Calculated properties

According to r2SCAN+rVV10, 2L-BiSbTe₃ has an out-of-plane interlayer force constant per unit area of 34.0 GPa/nm, a tangential stiffness of 17.2 GPa/nm and an interlayer distance between facing atomic planes of 2.99 Å.
At the r2SCAN+rVV10 level, 2L-HfZrS₆ shows an out-of-plane interlayer force constant per unit area of 63.5 GPa/nm, a tangential stiffness of 19.0 GPa/nm and an interlayer distance between facing atomic planes of 3.03 Å.
According to r2SCAN+rVV10, 2L-VI₂ (remark: this method failed a lab check: normal stiffness) has an out-of-plane interlayer force constant per unit area of 35.6 GPa/nm.
At the r2SCAN+rVV10 level, bilayer ThTe2I2 shows an out-of-plane interlayer force constant per unit area of 32.4 GPa/nm, a tangential stiffness of 9.77 GPa/nm and an interlayer distance between facing atomic planes of 2.32 Å.
According to r2SCAN+rVV10, 2L-NiTe₂ has an out-of-plane interlayer force constant per unit area of 94.1 GPa/nm, a tangential stiffness of 12.7 GPa/nm and an interlayer distance between facing atomic planes of 2.77 Å.
At the r2SCAN+rVV10 level, 2L-TiSiTe shows an out-of-plane interlayer force constant per unit area of 46.4 GPa/nm, a tangential stiffness of 29.2 GPa/nm and an interlayer distance between facing atomic planes of 3.08 Å.
According to r2SCAN+rVV10, bilayer NiCl2 (remark: this method failed a lab check: normal stiffness) has an out-of-plane interlayer force constant per unit area of 51.2 GPa/nm.
According to r2SCAN+rVV10, 2L-CrAsS₄ has an out-of-plane interlayer force constant per unit area of 51.0 GPa/nm, a tangential stiffness of 16.9 GPa/nm and an interlayer distance between facing atomic planes of 2.52 Å.
According to r2SCAN+rVV10, bilayer WAg2Se4 has an out-of-plane interlayer force constant per unit area of 45.8 GPa/nm, a tangential stiffness of 26.2 GPa/nm and an interlayer distance between facing atomic planes of 2.24 Å.
At the r2SCAN+rVV10 level, bilayer CuC3NH4I (remark: this method failed a lab check: normal stiffness) shows an out-of-plane interlayer force constant per unit area of 33.0 GPa/nm.
According to r2SCAN+rVV10, bilayer MgCl2 (remark: this method failed a lab check: normal stiffness) has an out-of-plane interlayer force constant per unit area of 41.9 GPa/nm.
At the r2SCAN+rVV10 level, 2L-TiTeSe shows an out-of-plane interlayer force constant per unit area of 59.1 GPa/nm, a tangential stiffness of 19.4 GPa/nm and an interlayer distance between facing atomic planes of 3.23 Å.
At the r2SCAN+rVV10 level, 2L-In₂S₅ shows an out-of-plane interlayer force constant per unit area of 83.4 GPa/nm, a tangential stiffness of 35.8 GPa/nm and an interlayer distance between facing atomic planes of 2.55 Å.
At the r2SCAN+rVV10 level, bilayer Au2Se3O10 (remark: this method failed a lab check: normal stiffness) shows an out-of-plane interlayer force constant per unit area of 92.9 GPa/nm.
According to r2SCAN+rVV10, 2L-ZrNbS₄ has an out-of-plane interlayer force constant per unit area of 71.0 GPa/nm, a tangential stiffness of 21.0 GPa/nm and an interlayer distance between facing atomic planes of 2.90 Å.
At the r2SCAN+rVV10 level, 2L-Au₂S shows an out-of-plane interlayer force constant per unit area of 69.3 GPa/nm, a tangential stiffness of 6.56 GPa/nm and an interlayer distance between facing atomic planes of 1.62 Å.
At the r2SCAN+rVV10 level, 2L-CrCuP₂S₆ (remark: this method failed a lab check: normal stiffness) shows an out-of-plane interlayer force constant per unit area of 54.3 GPa/nm.
According to r2SCAN+rVV10, 2L-MgPSe₃ has an out-of-plane interlayer force constant per unit area of 43.1 GPa/nm, a tangential stiffness of 13.2 GPa/nm and an interlayer distance between facing atomic planes of 3.34 Å.
At the r2SCAN+rVV10 level, 2L-Nb₂CS₂ shows an out-of-plane interlayer force constant per unit area of 64.8 GPa/nm, a tangential stiffness of 19.0 GPa/nm and an interlayer distance between facing atomic planes of 3.00 Å.
At the r2SCAN+rVV10 level, 2L-Zr₂PTe₂ shows an out-of-plane interlayer force constant per unit area of 51.7 GPa/nm, a tangential stiffness of 19.1 GPa/nm and an interlayer distance between facing atomic planes of 3.27 Å.
At the r2SCAN+rVV10 level, 2L-LiAuI₄ (remark: this method failed a lab check: normal stiffness) shows an out-of-plane interlayer force constant per unit area of 43.5 GPa/nm.
At the r2SCAN+rVV10 level, 2L-YTe₂Se shows an out-of-plane interlayer force constant per unit area of 58.8 GPa/nm, a tangential stiffness of 15.4 GPa/nm and an interlayer distance between facing atomic planes of 3.73 Å.
At the r2SCAN+rVV10 level, bilayer BiSe2O5(OH) (remark: this method failed a lab check: normal stiffness) shows an out-of-plane interlayer force constant per unit area of 59.7 GPa/nm.
At the r2SCAN+rVV10 level, 2L-Nb₂CuSe₄ shows an out-of-plane interlayer force constant per unit area of 73.4 GPa/nm, a tangential stiffness of 10.6 GPa/nm and an interlayer distance between facing atomic planes of 3.15 Å.
According to r2SCAN+rVV10, bilayer La2I5 (remark: this method failed a lab check: normal stiffness) has an out-of-plane interlayer force constant per unit area of 36.1 GPa/nm.
At the r2SCAN+rVV10 level, bilayer PdTe2 shows an out-of-plane interlayer force constant per unit area of 121 GPa/nm, a tangential stiffness of 48.1 GPa/nm and an interlayer distance between facing atomic planes of 2.51 Å.
According to r2SCAN+rVV10, 2L-Ta₂CS₂ has an out-of-plane interlayer force constant per unit area of 79.6 GPa/nm, a tangential stiffness of 20.3 GPa/nm and an interlayer distance between facing atomic planes of 3.06 Å.
According to r2SCAN+rVV10, 2L-ScPS₄ has an out-of-plane interlayer force constant per unit area of 42.0 GPa/nm, a tangential stiffness of 13.4 GPa/nm and an interlayer distance between facing atomic planes of 1.79 Å.
At the r2SCAN+rVV10 level, 2L-PbAs₂Te₄ shows an out-of-plane interlayer force constant per unit area of 28.6 GPa/nm, a tangential stiffness of 15.5 GPa/nm and an interlayer distance between facing atomic planes of 2.99 Å.
According to r2SCAN+rVV10, 2L-TiSeS has an out-of-plane interlayer force constant per unit area of 67.0 GPa/nm, a tangential stiffness of 21.0 GPa/nm and an interlayer distance between facing atomic planes of 3.03 Å.
At the r2SCAN+rVV10 level, bilayer HfNBr (space group 59) (remark: this method failed a lab check: normal stiffness) shows an out-of-plane interlayer force constant per unit area of 37.3 GPa/nm.
At the r2SCAN+rVV10 level, 2L-NbS₂ shows an out-of-plane interlayer force constant per unit area of 76.7 GPa/nm, a tangential stiffness of 24.5 GPa/nm and an interlayer distance between facing atomic planes of 2.92 Å.